First-principles data

HSE06 on r2SCAN+rVV10 geometries predicts that a vacuum-separated ZrO₂ (101) slab containing 8 cation planes and constructed from the non-centrosymmetric orthorhombic structure (space group Pca2_1) (P along c, 1 F⁻ adsorbed on the P+ surface and 1 F substituting for O on the P− surface per 37 Å²) (remark: not checked against measurements; the k-mesh can miss a band edge) has an ionization potential of the positively poled surface of 7.54 eV, an ionisation energy I of the surface with negative bound charge of 8.21 eV, an electron affinity of the positive polar surface of 2.25 eV, an EA of the negatively polarized surface of 2.92 eV and a computed energy gap (counting any surface states) of 5.28 eV.
one-shot HSE06 on r2SCAN+rVV10 orbitals and geometries predicts that a vacuum-separated HfO₂ (101) slab containing 8 cation planes and constructed from the non-centrosymmetric orthorhombic structure (space group Pca2_1) (polarized along c, with OH⁻ and H⁺ bound to the positive and negative surfaces respectively, each at a coverage of 2 per 36 Å²) (remark: not checked against measurements; sensitive to the arrangement of H; the k-mesh can miss a band edge) has an ionization potential of the positively poled surface of 6.02 eV, an ionisation energy I of the surface with negative bound charge of 6.02 eV, an electron affinity of the positive polar surface of 1.22 eV, an EA of the negatively polarized surface of 1.22 eV and a computed energy gap (counting any surface states) of 4.80 eV.
one-shot HSE06 on r2SCAN+rVV10 orbitals and geometries predicts that a free-standing (100) film of 4 cation layers cut from polar orthorhombic (Pca21) Hf0.5Zr0.5O2 (polar axis c, Hf and Zr in alternate planes, bare) (remark: not checked against measurements; it may have no barrier to the lower form; only metastable; the k-mesh can miss a band edge) has an ionization potential of the positively poled surface of 8.31 eV, an ionisation energy I of the surface with negative bound charge of 8.36 eV, an electron affinity of the positive polar surface of 3.02 eV, an EA of the negatively polarized surface of 3.07 eV and a computed energy gap (counting any surface states) of 5.29 eV.